[DFT (r2SCAN)] cubic iridium trioxide (space group Fd-3m, cubic): net magnetization = 0.00 μ_B/atom
[r²SCAN+U] hexagonal Co1 Fe3 In4 O12 (space group P63/mmc, hexagonal) (remark: the magnetic order is undecided): net magnetization = 0.00 μ_B/atom
[DFT (r2SCAN)] Li2YFe3Te6 (space group P-31m): net magnetization = 0.00 μ_B/atom
[DFT (r2SCAN)] monoclinic Ba1 Ca2 Fe1 La1 Mn1 Nb2 O12 (space group Cc, monoclinic): net magnetization = 0.00 μ_B/atom
[r²SCAN+rVV10] YC3N5 (space group P21/m): net magnetization = 0.00 μ_B/atom
[DFT (r2SCAN)] monoclinic Ga1 N5 Si3 (space group Cm, monoclinic): net magnetization = 0.00 μ_B/atom
[DFT (r2SCAN)] cubic As12 Fe4 Na1 (space group Im-3, cubic): net magnetization = 0.00 μ_B/atom
[DFT (r2SCAN)] triclinic Mo1 Nb2 O6 (space group P-1, triclinic): net magnetization = 0.00 μ_B/atom
[DFT (r2SCAN)] rhombohedral Os7 Sb3 Ti5 (space group R3m, rhombohedral): net magnetization = 0.00 μ_B/atom
[r²SCAN+rVV10] triclinic Bi2 Mn1 S6 Sn1 (space group P-1, triclinic): net magnetization = 0.00 μ_B/atom
[rev-vdW-DF2] BeBrCl (space group Cmc21): net magnetization = 0.00 μ_B/atom
[DFT (r2SCAN)] hexagonal lanthanum oxide: net magnetization = 0.00 μ_B/atom
[DFT (r2SCAN)] rhombohedral Sb4 Sr3 Y2 (space group R3, rhombohedral): net magnetization = 0.00 μ_B/atom
[DFT (r2SCAN)] orthorhombic Al1 Mg1 Sc1 Se4 (space group Imma, orthorhombic): net magnetization = 0.00 μ_B/atom
[DFT (r2SCAN)] cubic Al4 Mn1 (space group Im-3m, cubic): net magnetization = 0.00 μ_B/atom
[DFT (r2SCAN)] SrTiInSi2 (space group P4/mbm): net magnetization = 0.00 μ_B/atom
[hybrid DFT (HSE06)] VO (space group P63/mmc): net magnetization = 1.00 μ_B/atom
[r²SCAN+rVV10] trigonal Mo1 P2 S2 (space group P3m1, trigonal): net magnetization = 0.00 μ_B/atom
[r²SCAN+rVV10] orthorhombic Pd3 Te2 (space group Pnn2, orthorhombic): net magnetization = 0.00 μ_B/atom
[r²SCAN+rVV10] CeScCdH7 (space group C2/m) (remark: the magnetic order is undecided): net magnetization = 0.08 μ_B/atom
[DFT (r2SCAN)] monoclinic Co1 Ga1 Mn2 Sc2 (space group C2/m, monoclinic): net magnetization = 1.08 μ_B/atom
[r²SCAN+U] monoclinic Eu1 O4 Pr1 Ti1 (space group Cc, monoclinic) (remark: 4f moments left out): net magnetization = 1.14 μ_B/atom
[r²SCAN+rVV10] monoclinic Gd2 O5 Sn1 (space group C2/m, monoclinic): net magnetization = 0.00 μ_B/atom
[DFT (r2SCAN)] cubic Fe6 Ni1 Pt1 (space group Fm-3m, cubic): net magnetization = 2.31 μ_B/atom
[DFT (r2SCAN)] tetragonal Cd1 Mg1 O3 Zn1 (space group P4/nmm, tetragonal): net magnetization = 0.00 μ_B/atom
[DFT (r2SCAN)] monoclinic O6 S1 Sr3 (space group P21/m, monoclinic): net magnetization = 0.00 μ_B/atom
[DFT (r2SCAN)] orthorhombic In1 N2 Ti1 W1 (space group Amm2, orthorhombic): net magnetization = 0.00 μ_B/atom
[r²SCAN+rVV10] monoclinic Hf1 Mo1 Se6 Ta1 (space group C2, monoclinic): net magnetization = 0.00 μ_B/atom
[r²SCAN+rVV10] triclinic As3 Rh1 Zn3 (space group P1, triclinic): net magnetization = 0.00 μ_B/atom
[DFT (r2SCAN)] LiMn2Pd3 (space group P4/mmm): net magnetization = 0.00 μ_B/atom
[r²SCAN+rVV10] monoclinic Bi2 Ir1 O7 (space group C2/m, monoclinic): net magnetization = 0.00 μ_B/atom
[r²SCAN+rVV10] orthorhombic As2 In1 K3 (space group Ibam, orthorhombic): net magnetization = 0.00 μ_B/atom